Simulation summary

We ran HSE06 hybrid DFT on rhombohedral CoLa2O12PbSrTe2 in R3 (remark: doubtful: two programs disagree under PBEsol) and found that its magnetic moment per atom is 0.16 μ_B/atom.

We ran BEEF-vdW on FeZn<sub>2</sub> in I4/mmm (ferromagnetic alignment) and found that its magnetic moment per atom is 0.80 μ_B/atom.

We ran r2SCAN meta-GGA on ZrMn6GaPb5 in P-6m2 (on the lattice of ZrMn6GaGe5) and found that its magnetic moment per atom is 0.93 μ_B/atom.

We ran TASK on C8H32B6CrO2 in P21/c (at 6 GPa) (remark: not the ground state; doubtful: the run may have ended in a false, metastable or unconverged electronic or spin state) and found that its magnetic moment per atom is 0.04 μ_B/atom.